Simulation summary

a single In adatom on Zn(0001) by transition-state theory on r2SCAN+rVV10 (remark: this method missed its lab check on barriers; only a scale, as the barrier is under 3 kT) → single-path hopping rate in the most favourable direction at 25 °C 4.6e+11 s⁻¹, single-path hopping rate in the most favourable direction at 100 °C 5.1e+11 s⁻¹, single-path hopping rate in the most favourable direction at 250 °C 5.7e+11 s⁻¹, single-path hopping rate in the most favourable direction at 400 °C 6.1e+11 s⁻¹
a single Y adatom on bare AlN(10-10) by transition-state theory on PBEsol with r2SCAN+rVV10's prefactor (remark: the same calculation in r2SCAN+rVV10 missed its lab check on barriers) → single-path hopping rate in the most favourable direction at 25 °C 0.059 s⁻¹, single-path hopping rate in the most favourable direction at 100 °C 38 s⁻¹, single-path hopping rate in the most favourable direction at 250 °C 62000 s⁻¹, single-path hopping rate in the most favourable direction at 400 °C 3.7e+06 s⁻¹
one Ru atom adsorbed on the Ni(111) slab with an applied equibiaxial tensile strain of 1.5% by transition-state theory on r2SCAN+rVV10 with RPBE's prefactor (remark: not checked against measurements) → single-path hopping rate in the most favourable direction at 25 °C 4.7e+10 s⁻¹, single-path hopping rate in the most favourable direction at 100 °C 1e+11 s⁻¹
a single Sn adatom on bare β-Si3N4(0001) by transition-state theory on PBEsol with r2SCAN+rVV10's prefactor (remark: the same calculation in r2SCAN+rVV10 missed its lab check on barriers; the surface is metastable, as it has a lower form) → single-path hopping rate in the most favourable direction at 25 °C 0.0091 s⁻¹, single-path hopping rate in the most favourable direction at 100 °C 7.2 s⁻¹, single-path hopping rate in the most favourable direction at 250 °C 14000 s⁻¹, single-path hopping rate in the most favourable direction at 400 °C 970000 s⁻¹